Tl2O3 (space group Ia-3) by r²SCAN => mass density 10.18 g/cm^3, cohesive energy (E_coh) 3.32 eV atom⁻¹, DOS at the Fermi level 0.048 per eV per atom [measured: density = 10.038 g/cm³ (273 K, vacancy-containing, oxygen-deficient sample), cohesive energy = 3.12 eV per atom (heats of formation)]
orthorhombic Th2Rb2Te5 (space group Cmce) by r2SCAN+rVV10 => mass density 6.33 g/cm^3, decomposition energy (negative if stable) -4 meV/atom, cohesive energy (E_coh) 4.44 eV atom⁻¹
tetragonal ordered Mg3.75Hg0.25In (space group P4/mmm) by r²SCAN => mass density 3.90 g/cm^3, decomposition energy (negative if stable) 10 meV/atom, cohesive energy (E_coh) 1.90 eV atom⁻¹, DOS at the Fermi level 0.40 per eV per atom
monoclinic RuZnO4 (space group P2/c) by r²SCAN => mass density 6.01 g/cm^3, decomposition energy (negative if stable) 45 meV/atom, cohesive energy (E_coh) 4.31 eV atom⁻¹
HfAsTe (space group Immm) by r2SCAN+D4 => mass density 9.10 g/cm^3, decomposition energy (negative if stable) 11 meV/atom, DOS at the Fermi level 0.11 per eV per atom
rhombohedral FeCa3O6 (space group R-3) by r2SCANh => mass density 3.45 g/cm^3, decomposition energy (negative if stable) 151 meV/atom
tetragonal MoZrO4 (space group I41/amd) by r2SCAN+U => mass density 6.60 g/cm^3, decomposition energy (negative if stable) 46 meV/atom
hexagonal NbTh2B6C3 (space group P6/mmm) by PBEsol => mass density 8.45 g/cm^3, decomposition energy (negative if stable) -16 meV/atom, DOS at the Fermi level 0.27 per eV per atom
cubic GeV4S8 by r²SCAN => mass density 3.77 g/cm^3, decomposition energy (negative if stable) 4 meV/atom, cohesive energy (E_coh) 4.59 eV atom⁻¹ [measured: density = 3.932 g/cm³ (cubic, calculated from X-ray cell)]
orthorhombic VTiLiO4 (space group Imma) by r2SCAN+U => mass density 3.84 g/cm^3, decomposition energy (negative if stable) -2 meV/atom
orthorhombic WNbKO6 (space group Ima2) by r2SCAN+rVV10 => mass density 4.86 g/cm^3, decomposition energy (negative if stable) 6 meV/atom, cohesive energy (E_coh) 6.30 eV atom⁻¹
monoclinic Ga2Mg2SrN4 (space group Cm) by r²SCAN => mass density 4.77 g/cm^3, decomposition energy (negative if stable) -28 meV/atom, cohesive energy (E_coh) 4.17 eV atom⁻¹ [measured: Ga2Mg2SrN4 (tetragonal, I4/m): density = 4.77 g/cm³ (173 K, calculated from X-ray cell)]